Formula	Space group	Case	Theory	Remark	Result
Na4OBr2	I4/mmm	holes	HSE06 + spin-orbit coupling	The holes are so heavy that they may hop rather than move in bands, which the calculation assumes	thermopower S with 1e+18 carriers/cm³ at 900 K 867 μV K⁻¹; thermopower S with 1e+19 carriers/cm³ at 900 K 668 μV K⁻¹; thermopower S with 1e+20 carriers/cm³ at 900 K 470 μV K⁻¹; thermopower S with 1e+21 carriers/cm³ at 900 K 271 μV K⁻¹
InAlSeS2	Cmc21	-	r²SCAN+rVV10 and r²SCAN	signs depend on the cell's orientation	piezo constant e15 0.13 C m⁻²; piezo constant e24 0.09 C m⁻²; piezo constant e31 0.07 C m⁻²; piezo constant e32 0.06 C m⁻²; piezo constant e33 -0.26 C m⁻²